| crystal | space group | method | result |
|---|---|---|---|
| RbNiMoCl6 | P2221 | r²SCAN+U+rVV10 | energy of formation -1.4 eV per atom |
| BaHf2NbN5 | Immm | r²SCAN | density 8.96 g/cm³; cohesive energy 6.43 eV/atom |
| IrNiMn2 | P4/mmm, no. 123 | r²SCAN | volume 13 Å³ per atom |
| CsLiHgCl4 | Ama2 | r²SCAN+rVV10 | density 3.66 g/cm³; energy above competing phases 54 meV/atom; cohesive energy 2.82 eV/atom |